Computed values

According to r2SCAN, cleavage along the (211) plane of BaF2 in #225 (CaF2-type, interlayer spacing of 1.26 Å at the cleavage plane, mixed Ba–F termination on both faces) (remark: not checked against measurements) has a relaxed work of separation (both faces together, in the 1×1 cell) of 1.072 J/m², a rigid work of separation (both faces together, unrelaxed) of 1.935 J/m², a peak traction (in rigid separation) of 9.26 GPa, an opening at the peak traction of 0.67 Å and a rigid work of separation per broken bond of 0.35 eV.

At the r²SCAN+rVV10 level, a loss peak (mostly the scissor of NH2 bonded to Si) in the infrared difference spectrum (after less before, reacting groups only, field normal to the surface, 20 cm-1 line width) of the step N-MoF5* + NH3 → N-MoF4(NH2)* + HF (earlier: MoF6 binds at N-H and loses F as HF; one surface proton had also moved) on β-Si3N4(0001) covered with NH2 (6.0 nm⁻²) and NH (6.0 nm⁻²) (cell area 1.5 nm²) (remark: not checked against measurements; the product may have lower forms) shows an infrared intensity lost (per cell, as that of one line of the same height) of 76 km/mol.

According to B3LYP-D4/C-PCM with 12 explicit outer waters, aqueous [MoO2(C3H4O3)(OH)(H2O)]⁻ (octahedral, singlet, ligand bound by 1 alcohol O and 1 carboxyl O; ligand, in any protonation state: L-lactate) has a number of hydrogen bonds accepted from the outer waters of 7.

According to optB88-vdW//PBE0-D3(BJ), the gas-phase reaction AlH2(CH2CHCH2) → AlH(CH2CHCH2) + H (remark: not checked against measurements) has a reaction enthalpy at 298 K of 332.3 kJ/mol.

At the HSE06 level, H at an interstitial site neighboring N at an interstitial site in m-HfO2 (lowest-energy configuration for each charge state) (remark: not checked against measurements) shows a relaxation volume (charge 0) of 2.7 Å³, a slope of the formation energy with tensile biaxial strain in the (001) plane (charge 0) of -87 meV/% and a slope of the formation energy with tensile strain under uniaxial stress along [100] (charge 0) of 28 meV/%.

At the LAK on r²SCAN geometries level, a Zn atom (bonded to 4 O; 3.90 Å from the defect) at an O vacancy (charge +2; the missing O was bonded to 1 Ga and 3 Zn; nearest metals Ga at 2.1 Å, Zn at 2.4 Å, Zn at 2.4 Å, Zn at 2.6 Å and Zn at 2.9 Å) in a-InGaZnO (In:Ga:Zn = 1:3:6) (remark: such values missed their lab check; a learned potential made the glass; includes a lasting rearrangement of the glass) shows a quadrupole coupling C_Q of ⁶⁷Zn of -32.7 MHz.

According to r²SCAN-D4/SMD//B3LYP-D4 with 12 explicit outer waters, the displacement of one H2O from [Fe(H2O)6]²⁺(aq) by CH2N5⁻(aq) to form [Fe(CH2N5)(H2O)5]⁺(aq) (ligand, in any protonation state: 5-aminotetrazolate) (remark: the same calculation in ωB97M-V/SMD missed its lab check; the method's mean absolute error on like measurements is 1.9 log units) has a log10 of the binding constant at 25 °C of 4.5.

According to r²SCAN+rVV10, the etch step (*O)3Si(OH) + HCl(g) → (*O)2SiCl(OH) + *OH (HCl breaking the Si-O back bond) on SiO2 (amorphous, free surface OH: 1.4 nm⁻²) (surface Si with pre-reaction bonds to O of 1.62, 1.64, 1.64 and 1.66 Å, of which the 1.66 Å one breaks, lateral cell area 1.45 nm²) (remark: one patch of a glass that a learned potential made; one site of one small amorphous model; the surface is metastable, as it has a lower form) has a highest occupied level of the slab (before the step, relative to vacuum) of -8.00 eV and a lowest unoccupied level of the slab (before the step, relative to vacuum) of -2.21 eV.

At the harmonic transition-state theory on rev-vdW-DF2 level, the reaction NHNH* → NHN* + H* on Ru(0001) (remark: this method missed its lab check on barriers) shows a log10 of the forward rate constant in s⁻¹ (200 °C) of 4.1, a log10 of the forward rate constant in s⁻¹ (300 °C) of 5.7, a log10 of the forward rate constant in s⁻¹ (400 °C) of 6.9, a log10 of the backward rate constant in s⁻¹ (300 °C, per site at unit coverages) of 2.8 and a log10 of the reaction probability per collision from the gas (300 °C) of 0.0.

At the rev-vdW-DF2 level, Ni(PF3)4* → Ni(PF3)3* + PF3* on Ni/Si-terminated NiSi(111) (remark: this method puts whole depositions too far uphill) shows a reaction energy (each species adsorbed separately) of -1.17 eV.

At the ωB97M-V//ωB97X-D3(BJ) level, the gas-phase dissociation RhCp(C2Me2)(CO)⁻ (rearranged) → Rh(C2Me2)(CO) + Cp⁻ (C2Me2: 2-butyne) (remark: not checked against measurements) shows a dissociation energy at 0 K of 1.66 eV.

According to a collision-limit estimate on ωB97M-V//PBE0-D3(BJ), the gas-phase reaction SF4 → SF3 + F (remark: not checked against measurements) has a log10 of an upper bound on the high-pressure rate constant in s⁻¹ (200 °C) of -25.4, a log10 of an upper bound on the high-pressure rate constant in s⁻¹ (300 °C) of -17.7 and a log10 of an upper bound on the high-pressure rate constant in s⁻¹ (400 °C) of -12.4.